hydroxylated monoclinic HfO2(-111) surface (2.3 terminal OH/nm², 2.3 bridging OH/nm²), N atom (bonded to H and 2 C) of intact adsorbed imidazole, areal coverage of 0.76 per square nanometer by PBEsol ΔSCF on r2SCAN+rVV10 geometries (remark: its lab check passed, but had no case like this) → E_B(N 1s) (adsorbate-free surface E_vac = 0, calibrated to one experimental line) 407.07 eV